DFT results

formula  case  method  remark  result
amorphous SiO2 with 4.1 Si-CH3 per nm²  C atom (in a molecule with no bond to the surface; bonded to 3 H and C; one of 2 alike) of intact adsorbed Hf(MeCp)2Me(OMe), coverage 0.69 per nm²  HSE06 ΔSCF on r2SCAN+rVV10 geometries  not checked against measurements; one small patch, and a learned potential made the glass  core-level C 1s binding-energy shift (relative to C bonded to 3 H and C in gaseous Hf(MeCp)2Me(OMe)) -0.91 eV
Mo(110), with half a layer of O in threefold hollows (2×1)  C atom (in C2H5O; bonded to 2 H, O and C) of reacted SiMe3(OEt) (split into C3H9Si (on O) and C2H5O (on Mo)), coverage 0.89 per nm²  RPBE ΔSCF on r2SCAN+rVV10 geometries  not checked against measurements; other products may be lower  core-level C 1s binding-energy shift (relative to C bonded to 2 H, O and C in gaseous SiMe3(OEt), after adding the adsorbate-free surface's work function) -0.83 eV
hydroxylated monoclinic HfO$_2$($\bar{1}$11) surface (2.3 terminal OH/nm², 2.3 bridging OH/nm²)  C atom (in C7H9Ru; bonded to 3 H and C) of the adsorbed product of the step O-H* + Ru(EtCp)2 → O-Ru(EtCp)* + EtCpH, θ = 0.76 nm⁻²  HSE06 ΔSCF on r2SCAN+rVV10 geometries  not checked against measurements; the product may have lower forms  core-level C 1s binding-energy shift (relative to C bonded to 3 H and C in gaseous Ru(EtCp)2) -0.45 eV
Ru(0001), with a quarter layer of O in hcp hollows (2×2)  C atom (bonded to 2 H, C and Ru, and to Ru of the surface) of intact adsorbed (2,4-dimethylpentadienyl)(ethylcyclopentadienyl)ruthenium, coverage 0.99 per nm²  PBEsol ΔSCF on r2SCAN+rVV10 geometries  not checked against measurements  core-level C 1s binding-energy shift (relative to C bonded to 2 H, C and Ru in gaseous Ru(EtCp)(dmpd), after adding the adsorbate-free surface's work function) 0.26 eV
clean Si(100)-p(2×2) with buckled dimers  C atom (bonded to 3 H and N; C-N 1.48 Å; one of 5 alike) of intact adsorbed HfCp(NMe2)3, θ = 0.85 nm⁻²  HSE06 ΔSCF on r2SCAN+rVV10 geometries  not checked against measurements; partly dissociated, with a bond stretched by over 18%  ΔE$_B$(C 1s) relative to C bound to one N and 3 H in gaseous (C5H5)Hf[N(CH3)2]3 0.41 eV
non-crystalline Al$_2$O$_3$ carrying 7.2 OH per nm² of surface  C atom (bonded to 2 H and 2 C; one of 2 alike) of intact adsorbed BuOH, θ = 0.90 nm⁻²  HSE06 ΔSCF on r2SCAN+rVV10 geometries  not checked against measurements; one small patch, and a learned potential made the glass; the surface is metastable, as it has a lower form  core-level C 1s binding-energy shift (relative to C bonded to 2 H and 2 C in gaseous BuOH, 1.52 and 1.52 Å from its heavy neighbours) 0.00 eV